DFT results

Q: What does RPBE give for TiSi₂ (Cmcm) (C49 structure, axes a < c < b, in shear on (010) along [001], other stresses relaxed)?
A: The shear stress (true) at 1.4% applied shear strain is 1.61 GPa, the shear stress (true) at 3.5% applied shear strain is 3.99 GPa, the shear stress (true) at 7% applied shear strain is 7.78 GPa, the shear stress (true) at 10.5% applied shear strain is 11.1 GPa, the shear stress (true) at 14% applied shear strain is 13.3 GPa and the shear stress (true) at 17.5% applied shear strain is 14.4 GPa.

Task: estimate the HSE06 ΔSCF on r²SCAN geometries result for an O atom (neighbours In at 2.16 Å (which has 5 O), In at 2.16 Å (5 O), In at 2.26 Å (5 O), In at 2.27 Å (6 O); 2.71 Å from the defect) at an O vacancy (charge +2; the missing O was bonded to 3 In; nearest metals In at 2.1 Å, In at 2.3 Å, In at 2.4 Å, In at 3.0 Å and In at 3.2 Å) in amorphous 5:1:6 indium-gallium-zinc oxide (remark: not checked against measurements; a learned potential made the glass; without the cell's charged background, about 0.2 eV higher per unit of positive charge).
Answer: ΔBE(O 1s) relative to the O mean in the defect-free film 0.34 eV

Q: What does HSE give for an O vacancy with added F near the interface of Al2SiO5 on GaN(0001) (1.1 Å into the amorphous Al2SiO5 from interface 2, the N face, (000-1), of GaN against Al2SiO5) (remark: one site in one model; not checked against measurements)?
A: The F dissociation energy to an interstitial site 2.7 Å into a-Al₂SiO₅, EF at the GaN CBM (positive if bound) is 0.34 eV.

Q: What does r²SCAN ΔSCF on r²SCAN+rVV10 geometries give for a C atom (in C6H18N3Sn; bonded to 3 H and N; C-N 1.45 Å; one of 4 alike) of reacted Sn(NMe2)4 (split into C6H18N3Sn (on In) and C2H6N (on P)) on clean InP(110) (coverage 0.68 per nm²) (remark: its lab check passed, but had no case like this; other products may be lower)?
A: The EB(C 1s) (adsorbate-free surface E_vac = 0, calibrated to one experimental line) is 290.28 eV.

Task: estimate the PBEsol ΔSCF on r²SCAN+rVV10 geometries result for an S atom (bonded to 2 C, and to Ti of the surface) of intact adsorbed thiophene on bare TiO₂ anatase (101) surface (coverage 0.86 per nm²) (remark: not checked against measurements).
Answer: core-level S 2p3/2 binding-energy shift (relative to S bonded to 2 C in gaseous thiophene) -0.44 eV

Q: What does optB86b-vdW give for MoSe₂ (5 ML, layer sequence AbA BcB AbA BcB AbA) (sites lettered from the bottom, anions in capitals) (remark: not checked against measurements; sensitive to the choice of valence shells)?
A: The binding energy per interface between layers is 24.97 meV Å⁻².

Task: estimate the r²SCAN with semicore states result for an O atom (bonded to 3 Ga at 1.84 to 1.95 Å) in amorphous Ga-Zn oxide (Ga:Zn = 1:2) (defect-free, quenched sample 6) (remark: such values missed their lab check; a learned potential made the glass).
Answer: C_Q (e²qQ/h) of ¹⁷O 5.83 MHz

Q: What does LAK on r²SCAN geometries give for an O atom (bonded to 3 Ga; 3.79 Å from the defect) at an O vacancy holding one H (charge +1; as H on metal; the missing O was bonded to 3 Ga; nearest metals Ga at 1.6 Å, Ga at 2.8 Å, Ga at 2.9 Å, In at 3.1 Å and Ga at 3.5 Å) in amorphous In-Ga mixed oxide with a molar In-to-Ga ratio of 1:2 (remark: such values missed their lab check; a learned potential made the glass)?
A: The C_Q (e²qQ/h) of ¹⁷O is 5.72 MHz.